Calculated properties

Within r²SCAN+rVV10, CaHgCl2 (R-3m) is found to have a nearest neighbours (Ca–Cl) of 2.72 Å and a nearest neighbours (Hg–Cl) of 3.78 Å.

Ag2TcF8 (C2/m) was studied in r²SCAN+rVV10, where its nearest neighbours (Tc–F) equals 1.88 Å and its nearest neighbours (Ag–F) equals 2.17 Å.

Within r2SCAN meta-GGA, HfRhIrGa (I-4m2) is found to have a nearest neighbours (Hf–Ir) of 2.73 Å, a nearest neighbours (Hf–Rh) of 2.73 Å and a nearest neighbours (Rh–Ga) of 2.73 Å.

Within r²SCAN+rVV10, In3ThI7 (Cm) is found to have a nearest neighbours (Th–I) of 3.05 Å and a nearest neighbours (In–I) of 3.25 Å.

Tl2PuO4 (C2/m) was studied in r²SCAN+U, where its nearest neighbours (Pu–O) equals 1.84 Å and its nearest neighbours (Tl–O) equals 2.91 Å.

SrMgUO5 (C2/c) was studied in r2SCAN meta-GGA, where its nearest neighbours (Mg–O) equals 1.96 Å, its nearest neighbours (U–O) equals 2.02 Å and its nearest neighbours (Sr–O) equals 2.46 Å.

K3PuNb2O9 (P-3m1) was studied in r2SCAN meta-GGA, where its nearest neighbours (Nb–O) equals 1.99 Å, its nearest neighbours (Pu–O) equals 2.13 Å and its nearest neighbours (K–O) equals 2.87 Å.

Zn3Fe9(PO4)8 (P-1) was studied in r²SCAN+U, where its nearest neighbours (P–O) equals 1.53 Å, its nearest neighbours (Fe–O) equals 2.04 Å and its nearest neighbours (Zn–O) equals 2.09 Å.

Ag3Sc3AlSe8 (R-3m) was studied in r2SCAN meta-GGA, where its nearest neighbours (Al–Se) equals 2.59 Å, its nearest neighbours (Sc–Se) equals 2.68 Å and its nearest neighbours (Ag–Se) equals 2.82 Å.

Ta2MoCo (P4/mmm) was studied in r2SCAN meta-GGA, where its nearest neighbours (Ta–Co) equals 2.71 Å and its nearest neighbours (Ta–Mo) equals 2.74 Å.

ZrPtH (P4/nmm) was studied in r2SCAN meta-GGA, where its nearest neighbours (Zr–H) equals 2.13 Å and its nearest neighbours (Zr–Pt) equals 2.77 Å.

Within r2SCAN meta-GGA, Hf3VPd12 (P4/mmm) is found to have a nearest neighbours (Hf–Pd) of 2.77 Å, a nearest neighbours (Pd–Pd) of 2.77 Å and a nearest neighbours (V–Pd) of 2.77 Å.

Within r2SCAN meta-GGA, FeNi3Pt12 (P4/mmm) is found to have a nearest neighbours (Ni–Pt) of 2.72 Å, a nearest neighbours (Pt–Pt) of 2.72 Å and a nearest neighbours (Fe–Pt) of 2.73 Å.

Within r²SCAN+rVV10, ThPo2I2 (C2/m) is found to have a nearest neighbours (Po–Po) of 2.92 Å and a nearest neighbours (Th–I) of 3.16 Å.

Within r²SCAN+rVV10, Rb2CoFeS4 (Fddd) is found to have a nearest neighbours (Co–S) of 2.20 Å, a nearest neighbours (Fe–S) of 2.21 Å and a nearest neighbours (Rb–S) of 3.40 Å.

Within r²SCAN+rVV10, palladium ditelluride (Pnnm) is found to have a nearest neighbours (Pd–Te) of 2.74 Å.

SrYBi (I4/mmm) was studied in r²SCAN+rVV10, where its nearest neighbours (Y–Bi) equals 3.32 Å and its nearest neighbours (Sr–Bi) equals 3.46 Å.

SrLa2Mn2O7 (I4/mmm) was studied in r²SCAN+U, where its nearest neighbours (Mn–O) equals 1.95 Å, its nearest neighbours (La–O) equals 2.36 Å and its nearest neighbours (Sr–O) equals 2.75 Å.

Within r2SCAN meta-GGA, ErRh4B4 (I41/acd) is found to have a nearest neighbours (B–B) of 1.75 Å, a nearest neighbours (Rh–B) of 2.16 Å and a nearest neighbours (Er–Rh) of 2.89 Å.

Ti5Ta5Ge6 (Amm2) was studied in r2SCAN meta-GGA, where its nearest neighbours (Ti–Ti) equals 2.56 Å, its nearest neighbours (Ta–Ge) equals 2.62 Å and its nearest neighbours (Ti–Ge) equals 2.62 Å.

Within r2SCAN meta-GGA, Ta4MnNi (I422) is found to have a nearest neighbours (Mn–Ni) of 2.47 Å and a nearest neighbours (Ta–Ni) of 2.64 Å.

Within r2SCAN meta-GGA, CaAl2 (P63/mmc) is found to have a nearest neighbours (Al–Al) of 2.74 Å and a nearest neighbours (Ca–Al) of 3.07 Å.

RbPuTeCl2 (Cmcm) was studied in r²SCAN+rVV10, where its nearest neighbours (Pu–Cl) equals 2.68 Å, its nearest neighbours (Pu–Te) equals 3.15 Å and its nearest neighbours (Rb–Cl) equals 3.23 Å.

Within r2SCAN meta-GGA, LuV2Al20 (Fd-3m) is found to have a nearest neighbours (V–Al) of 2.55 Å, a nearest neighbours (Al–Al) of 2.67 Å and a nearest neighbours (Lu–Al) of 3.11 Å.

FrCoPO4 (Pna21) was studied in r²SCAN+U, where its nearest neighbours (P–O) equals 1.53 Å, its nearest neighbours (Co–O) equals 1.95 Å and its nearest neighbours (Fr–O) equals 3.10 Å.

CsCaHF2 (P4/mmm) was studied in r2SCAN meta-GGA, where its nearest neighbours (Ca–F) equals 2.26 Å, its nearest neighbours (Ca–H) equals 2.28 Å and its nearest neighbours (Cs–H) equals 3.20 Å.

Within r2SCAN meta-GGA, K2RuOF4 (Pbam) is found to have a nearest neighbours (Ru–O) of 1.83 Å, a nearest neighbours (Ru–F) of 2.00 Å and a nearest neighbours (K–F) of 2.71 Å.

RhIr5Ga6 (Cmmm) was studied in r2SCAN meta-GGA, where its nearest neighbours (Rh–Ga) equals 2.60 Å and its nearest neighbours (Ir–Ga) equals 2.61 Å.

Sc4O (Pm-3m) was studied in r2SCAN meta-GGA, where its nearest neighbours (Sc–O) equals 2.28 Å and its nearest neighbours (Sc–Sc) equals 3.23 Å.

La2CoCrO6 (P21/c) was studied in r²SCAN+U, where its nearest neighbours (Co–O) equals 1.94 Å, its nearest neighbours (Cr–O) equals 1.98 Å and its nearest neighbours (La–O) equals 2.41 Å.

Within r2SCAN meta-GGA, La3GaGe (Pmmn) is found to have a nearest neighbours (Ga–Ge) of 2.64 Å and a nearest neighbours (La–Ga) of 3.15 Å.

Within r2SCAN meta-GGA, CaLa3Ir (P21) is found to have a nearest neighbours (La–Ir) of 2.76 Å and a nearest neighbours (Ca–Ir) of 3.06 Å.